First-principles data

## low-density amorphous InGaZnO4 (5.24 g/cm³), O atom (neighbours Ga at 1.89 Å (which has 4 O), In at 2.07 Å (5 O), In at 2.26 Å (4 O); 3.91 Å from the defect) at an O vacancy holding one H (charge 0; as H on metal; the missing O was bonded to 2 In and 2 Zn; nearest metals In at 2.1 Å, Zn at 2.4 Å, In at 2.4 Å, Zn at 2.6 Å and Ga at 4.1 Å)
r²SCAN results
remark: a learned potential made the glass; this form is never the stable one in HSE06
s-orbital spin population in the atom's PAW sphere: 0.007 electrons
p-orbital spin population in the atom's PAW sphere: 0.058 electrons